Crystal & Space group & Case & Theory & Remark & Result \\
\hline
HfSiO$_4$ & I4$_1$/amd & N atom occupying an O lattice site adjacent to a B atom occupying a Si lattice site (N$_{\mathrm{O}}$–B$_{\mathrm{Si}}$), charge -1, spin 1/2, about Cs symmetry, nucleus: O with 1 Si at 1.62 Å and 2 Hf at 2.11 to 2.25 Å, 2.86 Å from the atom with the most spin, mean of 2 alike & r2SCAN on HSE06 geometries & in a test radical the isotropic part was over 25% off the all-electron value & isotropic ¹⁷O hyperfine constant A$_{iso}$ -2.56 MHz; axial component of the ¹⁷O hyperfine tensor, (A∥ − A$_{iso}$)/2 -1.64 MHz \\
GaF$_3$ (01$\bar{1}$2) facet at its site of sixfold coordination & - & reaction Ga(NMe2)2* + F* → Ga vacancy + GaF(NMe2)2(g) at a top Ga atom (originally bonded to 6 F), in-plane supercell area: 2.01 nm2 & ωB97M-V//r2SCAN+rVV10 & not checked against measurements; a state may be metastable & desorption energy of the volatile etch product 4.61 eV \\